Simulation summary

With HSE06@PBE, we obtain for La<sub>3</sub>YO<sub>6</sub> (R-3, no. 148) (under biaxial strain of -1% in the (0001) plane) a calculated minimum direct band gap of 5.641 eV.
Calculations on KSnP (P6<sub>3</sub>mc, no. 186) with GW (G₀W₀@PBE) yield a calculated minimum direct band gap of 1.416 eV.